{"compound": "WMo2Se6", "space_group": "P-6m2", "system": "+3% (0001) biaxial strain", "method": "rev-vdW-DF2", "hole mass (harmonic mean over directions) [m_e]": 0.895, "energy relative to the unstrained cell [meV/atom]": 23.08, "mean in-plane stress, positive in tension [GPa]": 5.657}
{"compound": "Li2CN2 (lithium cyanamide)", "space_group": "I4/mmm", "system": "+0.5% (001) biaxial strain", "method": "r2SCAN", "hole mass (harmonic mean over directions) [m_e]": 1.157, "energy relative to the unstrained cell [meV/atom]": 0.177, "mean in-plane stress, positive in tension [GPa]": 0.378}
{"compound": "Ti2SiGeO8", "space_group": "I-4m2", "method": "SCAN+rVV10", "hole mass (harmonic mean over directions) [m_e]": 1.930, "median energy of the optical transitions [eV]": 6.325}
{"compound": "C10H10I4N2Pt", "space_group": "C2/m", "method": "HSE06+D3(BJ)", "remark": "doubtful", "hole mass (harmonic mean over directions) [m_e]": 1.281}
{"compound": "Mg2Be2Zn3S7", "space_group": "Cm", "method": "r2SCAN", "hole mass (harmonic mean over directions) [m_e]": 0.651}
{"compound": "C16H48Ge4Ga2P2", "space_group": "P-1", "method": "SOGGA", "remark": "doubtful", "hole mass (harmonic mean over directions) [m_e]": 3.926}
{"compound": "CB4Cl6O", "space_group": "R3m", "system": "+3% [0001]/[11-20] shear strain", "method": "HSE06+D3", "remark": "doubtful", "hole mass (harmonic mean over directions) [m_e]": 4.262}
{"compound": "C2F3N", "space_group": "P21/c", "system": "at p = 1.5 GPa", "method": "rVV10", "remark": "doubtful", "hole mass (harmonic mean over directions) [m_e]": 5.127}
{"compound": "B7NP6", "space_group": "R3m", "method": "PBEsol", "hole mass (harmonic mean over directions) [m_e]": 0.364}
{"compound": "Ge3SnHf2O9", "space_group": "P4/mmm", "system": "at p = 1.5 GPa", "method": "r2SCAN", "hole mass (harmonic mean over directions) [m_e]": 1.654}
{"compound": "Rb2TeO2F4", "space_group": "I4/m", "method": "PBEsol", "remark": "doubtful", "hole mass (harmonic mean over directions) [m_e]": 5.154}
{"compound": "C5H10CdN4O4S2", "space_group": "P212121", "method": "r²SCAN+D4", "remark": "doubtful: the cell isn't fully relaxed", "hole mass (harmonic mean over directions) [m_e]": 5.849}